DFT results

| crystal | symmetry | case | method | remark | result |
|---|---|---|---|---|---|
| TiNbHf2O8 | P-42m | +1.5% (001) biaxial strain | DFT (PBEsol) | doubtful: the cells may be in different spin or electronic states, so their differences needn't come from the stated change | E_strain 5.544 meV atom⁻¹; average of the two in-plane principal stresses (tension taken as positive) 6.305 GPa |
| ordered Mg0.25Cd0.25Zn0.5O | Amm2 | - | PBE0@PBE | - | calculated VBM–CBM gap 2.97 eV |
| Al3Ga4As7 | R3m | R3m ordered phase, 14% dissimilar pairs | DFT (PBEsol) | - | hole effective mass (harmonic mean over directions) 0.138 mₑ |
| TiHfCN | P4/mmm | -1% biaxial strain in the (001) plane | DFT (PBE) | - | perpendicular strain ε⊥ along the (001) normal 0.388 % |
| AlGaNAs | Pmm2 | - | WC | doubtful: it includes the strain energy of another functional's geometry | E_f -0.45 eV per atom |
| Bi2Rb3 | C2/c | - | r²SCAN+rVV10 | - | density of states within about 0.2 eV of the Fermi energy 0.934 states/eV per atom |
| B4N3As | P3m1 | - | MS2 | - | density of states within about 0.2 eV of the Fermi energy 0.194 states/eV per atom |
| Ir2TiZn | Fm-3m | under biaxial strain of -2.4% in the (111) plane, other dimensions fixed | PET-OMAD-S (machine-learned potential) | without LO-TO splitting | highest Γ-point phonon frequency 281 cm-1 |